First-principles data

scalar-relativistic r2SCAN run on an isolated pair of neutral C and V atoms, lowest electronic state found, spin-unrestricted finished: ⟨S²⟩ value at R = 0.1 Å = 0.75, ⟨S²⟩ value at R = 0.125 Å = 0.75, ⟨S²⟩ value at R = 0.15 Å = 0.75, ⟨S²⟩ value at R = 0.2 Å = 0.75, ⟨S²⟩ value at R = 0.25 Å = 0.75, ⟨S²⟩ value at R = 0.3 Å = 0.75
hybrid DFT (HSE06) run on N dopant at the O site of amorphous In-Zn-O with cation ratio In:Zn = 2:1, oxygen position formerly bound to indium at 2.09, 2.22 and 2.25 Å and zinc at 2.47 Å, Fermi level at the bottom of the conduction band, relative to half a molecule each of N2 and O2 (remark: a learned potential made the glass; not checked against measurements, and a related check on crystals missed; a single hole may be bound too weakly; one site in one model) finished: energy of formation for charge state 0 = 4.71 eV
DFT-PBEsol run on orthorhombic ZrSi2 in Cmcm, #63, N substituting for Si in an off-center position, Si 4c site with nearest-neighbor Si at 2.60 Å (remark: not checked against measurements) finished: formation energy relative to the most stable N site in the extreme Zr-rich limit, where a native defect has zero formation energy = 0.73 eV, formation energy relative to the most stable N site in the extreme Si-rich limit, where a native defect has zero formation energy = 2.73 eV, defect formation energy relative to the lowest-energy N site, with chemical potentials halfway between their extremes = 0.94 eV
transition-state theory on r2SCAN+rVV10 run on non-crystalline Si4O5N2, one Xe atom, single-cell bottleneck in a ring containing 7 silicon, 2 nitrogen and 5 oxygen atoms, center-to-nearest-atom distance 1.6 Å in the pristine glass, closest approach 2.56 Å between Xe and O (remark: not checked against measurements; a learned potential made the glass; uncertain by an order of magnitude or more; a real film may be far more permeable) finished: log10 permeability coefficient (mol m⁻¹ s⁻¹ Pa⁻¹) for that cell at 25 °C, dilute gas = -106.8, log10 permeability coefficient (mol m⁻¹ s⁻¹ Pa⁻¹) for that cell at 200 °C, dilute gas = -72.8, log10 permeability coefficient (mol m⁻¹ s⁻¹ Pa⁻¹) for that cell at 400 °C, dilute gas = -55.5, log10 permeability coefficient (mol m⁻¹ s⁻¹ Pa⁻¹) for that cell at 900 °C, dilute gas = -38.0
PBEsol on HSE06 geometries run on monoclinic InGaZnO4 in P2/m, #10, interstitial nitrogen (N_i), row-ordered Ga/Zn, charge state +1, S = 1, approximately Cs symmetry (remark: such values missed their lab check; this charge is never the stable one; not corrected for spin contamination; values under 150 MHz may be the supercell's) finished: ZFS parameter D (spin-spin only) = 26892 MHz, magnitude of the transverse zero-field splitting from dipolar spin-spin coupling alone = 88 MHz
DFT (LDA) run on w-AlN:La with La at 33.3% of cation sites, (0001) growth plane, +1% biaxial strain, one quasi-random Al32La16N48 simulation cell, free of domain walls (remark: not checked against measurements) finished: piezoelectric constant e33 = 1.48 C/m2, piezoelectric constant e31 = -0.85 C/m2, piezoelectric constant e15 = -0.82 C/m2, effective piezoelectric stress coefficient e31,f of a clamped film = -1.53 C/m2
rev-vdW-DF2 run on Ga_ad on free-standing ML GaS (remark: such values missed their lab check) finished: (+1/0) donor level above the valence band = 1.88 eV, (+1/0) donor level below the conduction band = 0.55 eV, vacuum-referenced (+1/0) charge transition level = -4.57 eV, (0/-1) acceptor level above the valence band = 2.16 eV, (0/-1) acceptor level below the conduction band = 0.27 eV, vacuum-referenced (0/-1) charge transition level = -4.29 eV
optB88-vdW//rev-vdW-DF2 run on surface reaction CHC(O)CH2O(ads) + O(ads) → CHC(O)CHO(ads) + OH(ads) on Cu(111) (remark: the same calculation in rev-vdW-DF2 missed its lab check) finished: reaction barrier referenced to the separately adsorbed reactants = 1.21 eV
r2SCAN+rVV10 run on one Ar atom on free-standing graphene with a six-atom hole (one ring), translocation transition state finished: maximum guest harmonic frequency in the rigid-sheet approximation = 137 cm-1, 2nd largest harmonic wavenumber from the guest-only partial Hessian (sheet frozen) = 131 cm-1
DFT (r2SCAN) run on a-In–Ga–Zn–O with cation ratio In:Ga:Zn = 2:1:1, O atom (bonded to 2 In and 1 Ga at 1.80 to 2.31 Å), defect-free, melt-quenched sample 6 (remark: such values missed their lab check; a learned potential made the glass) finished: ¹⁷O quadrupolar coupling constant C_Q = 4.86 MHz, quadrupole asymmetry parameter η = 0.67
DFT (LDA) run on rutile TiO2 with 2 Al for Ti and 1 O vacancy in 8 formula units, one quasi-random cell, stress-free, space group Cm, the ideal rutile cell's axes a ≤ b, single domain at 0 K and fixed strain (remark: the same calculation in r2SCAN+rVV10 missed its lab check; undoped rutile TiO2 comes out much too soft) finished: lowest principal static dielectric constant = 31.6, intermediate principal static relative permittivity = 40.5, static relative permittivity ε_r (maximum principal value) = 51.8
harmonic transition-state theory on RPBE//rev-vdW-DF2 run on NBN(ads) → BN(ads) + N(ads) on the Mo(321) surface finished: log₁₀ of the forward rate constant k_f (s⁻¹) at 200 °C = 3.2, log₁₀ of the forward rate constant k_f (s⁻¹) at 300 °C = 4.8, log₁₀ of the forward rate constant k_f (s⁻¹) at 400 °C = 6.0, log10 of the site-normalized backward rate constant in s⁻¹ at unit coverages, 300 °C = 3.8